Within r²SCAN+D3(BJ), ordered Ge0.5Sn0.5STe (space group P3m1) (at the lattice parameters of TiSnS2Te2) is found to have a N(E) within ~0.2 eV of EF of 0.363 states/eV per atom.

Within r²SCAN+SOC, ordered GaSb0.2As0.8 (space group I-4) is found to have a formation enthalpy of -0.4 eV atom⁻¹.

ordered Ga0.75Al0.25As0.5Sb0.5 (space group R3m) (-2% [1-100] uniaxial strain) was studied in r2SCAN meta-GGA, where its energy relative to the unstrained structure equals 3.118 meV/atom and its uniaxial stress (tension positive) equals -1.941 GPa.

AuAgCl6 (space group R-3) (-1% biaxial strain in the (0001) plane) was studied in HSE06 hybrid DFT (remark: without LO-TO splitting), where its highest-frequency Γ mode without LO–TO splitting equals 330 cm^-1.